Simulation summary

3R-CuLaO₂, +3% equibiaxial strain in (11-20), other strain components zero by HSE06 → conduction-band effective mass 0.77 m0
Al₃YO₆ (R-3, No. 148) by HSE12s → conduction-band effective mass 0.46 m0
Sn₂TiSSe₅ (P3m1, No. 156), in the unit cell of HfSn₂SSe₅ by BEEF-vdW → conduction-band effective mass 0.36 m0
Al₅PAs₃Sb (C222, No. 21), C2 site ordering, fraction of unlike pairs = 40% by r2SCAN → conduction-band effective mass 0.28 m0
C₄H₄N₈O₂ (P2₁/c, No. 14) by HISS → conduction-band effective mass 4.83 m0
C₁₄H₁₄Cl₂CdN₂O (P-1, No. 2) by PBEsol+D3(BJ) (remark: doubtful) → conduction-band effective mass 7.77 m0
ordered Sr₀.₂Ba₀.₈O (C2/m, No. 12) by PBEsol (remark: doubtful) → conduction-band effective mass 0.50 m0
KSiO2H (Cmcm) by r2SCAN → conduction-band effective mass 1.06 m0
SrO₆Br₂ (C2/c, No. 15) by AM05 (remark: doubtful) → conduction-band effective mass 1.21 m0
brookite titanium dioxide (Pbca, No. 61), [010]–[001] shear strain: +6.75% by GFN1-xTB (tight binding) (remark: doubtful: the result may have an error that comes from the set-up or the analysis) → conduction-band effective mass 5.01 m0; vs experiment: unstrained TiO2 (anatase, I41/amd): electron mass 1 m_e (smallest effective mass, slightly oxygen-deficient)
MgZnSe2 (Pmc21) by PBEsol → conduction-band effective mass 0.14 m0
hafnium oxide (Pmn2₁, No. 31), [100]–[010] shear strain: +1.12% by LDA (remark: doubtful) → conduction-band effective mass 1.09 m0